Simulation summary

Within r²SCAN+rVV10 on rescaled rev-vdW-DF2 geometries, N absorbed interstitially just under the (0001) surface of Ru (least strongly bound atom of the N adlayer (10.5 nm⁻², 6 per cell), lowest-energy site at a depth of up to 2.15 Å, other adatoms remaining on the surface) (remark: the same calculation in rev-vdW-DF2 missed its lab check on pure metals; reference state: metastable, as a structure with two adatoms bonded lies lower) is found to have an energy with respect to surface-adsorbed N of 0.46 eV.